First-principles data

SrMg2Sb2O8 (P-3)
functional: AM05
enthalpy of formation: -1.89 eV/atom

matlockite-type BaFI (P4/nmm, no. 129)
functional: LDA+SOC
calculated E_gap: 3.34 eV

monoclinic Pt5Rh2 (C2/m, no. 12), +1% uniaxial strain along [100]
functional: r2SCAN meta-GGA
electronic density of states near the Fermi level (within about 0.2 eV): 1.795 states/eV per atom
total energy per atom referenced to zero strain: 0.907 meV atom⁻¹
uniaxial stress (+ tensile, − compressive): 1.944 GPa

TaV2 (Cmmm)
functional: PBEsol+DMFT
largest screened d-shell local moment in the paramagnetic phase: 0.429 μB
maximum instantaneous local moment of a d shell: 1.928 μB
mass enhancement m*/m: 1.309

monoclinic NiHfSi3 (P2/m, no. 10), +1.6% biaxial strain in the (100) plane
functional: SevenNet-l3i5 (machine-learned potential)
total energy per atom referenced to zero strain: 4.859 meV atom⁻¹
mean in-plane stress σ∥ (positive = tensile): 3.259 GPa

triclinic Ir8Te5S7 (P1, no. 1), -2.4% biaxial strain in the (001) plane
functional: r2SCAN meta-GGA
average volume per atom: 18.2 Å^3/atom

tetragonal NiCo2Mn (I-4m2, no. 119)
functional: GGA-PBEsol
magnetic moment: 0.93 Bohr magnetons per atom

tetragonal AlMnLa2O6 (P4/mmm, no. 123)
functional: WC
magnetic moment: 0.40 Bohr magnetons per atom

α-As2Te3 (C2/m), +3% uniaxial strain along [001], other dimensions held
functional: r²SCAN+D3(BJ)
total energy per atom referenced to zero strain: 3.250 meV atom⁻¹
uniaxial stress (+ tensile, − compressive): 1.173 GPa

tetragonal InNi4La2Si3 (P-4m2, no. 115)
functional: r2SCAN meta-GGA
cell length a: 4.168 angstrom
c-axis length: 9.833 angstrom
mass density: 6.919 g/cm3
mean NN distance: 2.546 angstrom
shortest La–neighbor distance in the first coordination shell: 3.135 angstrom
maximum first-shell bond length around lanthanum: 3.479 angstrom

Cs2NaTbCl6 (Fm-3m)
functional: GGA-PBEsol
G_Hill: 11.12 GPa
Young's modulus (Voigt–Reuss–Hill average): 28.41 GPa
stiffness matrix element C11: 43.39 GPa
stiffness matrix element C12: 10.17 GPa
stiffness matrix element C44: 8.46 GPa
largest local spin magnetic moment μ_spin: 5.780 μB

trigonal AlAgS2 (P3m1, no. 156), -0.5% uniaxial strain along [11-20]
functional: TASK
calculated E_gap: 3.11 eV
measured: unstrained AlAgS2 (chalcopyrite, I-42d): band gap 3.13 eV